Crystal & Symmetry & Method & Highest zone-centre line's slope with pressure [cm⁻¹ per GPa] & Highest zone-centre line's Grüneisen parameter & Highest Raman-active line's slope with pressure [cm⁻¹ per GPa] & Least Grüneisen parameter of a zone-centre line above 50 cm⁻¹ & Bulk modulus under hydrostatic pressure [GPa] & Highest vibration at Γ, without the longitudinal shift [cm⁻¹] \\
\hline
iron cobalt iridium boride (FeCo8Ir3B4) & No. 6 & r2SCAN meta-GGA & 3.38 & 1.31 & 3.38 & 0.81 & 259 & 668 \\